tetragonal Ru$_{2}$Co$_{2}$CuAl$_{5}$(110) (P4/mmm, tetragonal), 8.4 Å film by GGA-PBEsol → surface energy 2.2 J/m²
tetragonal Sc$_{2}$CuGa$_{2}$(100) (P4/mbm, tetragonal), 9.7 Å film by HSE12s (remark: doubtful: it includes the strain energy of another functional's geometry) → surface energy 1.6 J/m²
(110) monoclinic ZnLiNaSe2 surface (#12), 7.6 Å thick layer by HSE06 hybrid DFT → surface energy 0.5 J/m²
orthorhombic Nb$_{2}$B$_{3}$(001) (Cmcm, orthorhombic), 9.3 Å film by optPBE-vdW (remark: doubtful: it includes the strain energy of another functional's geometry) → surface energy 3.1 J/m²